Calculated properties

We ran r2SCAN meta-GGA on CuAlTeSe (Cc, No. 9) and found that its magnetic moment is 0.00 μB/atom.
When MnPt₂Se₆ (C2/m, No. 12) is calculated with r2SCAN with the gap of HSE06, with independent particles, the film's extinction coefficient k at 365 nm is 2.53 and the film's refractive index n at 365 nm is 2.45.
We ran r2SCAN meta-GGA on UCoSn (P6̄2m, No. 189) and found that its formation energy is -0.21 eV/atom.
We ran HSE06 hybrid DFT on Ca₂ZnSe₂S (Cmc2₁, No. 36) and found that its computed least direct gap is 3.28 eV, its density is 3.33 g/cm³ and its energy above competing phases is 143 meV/atom.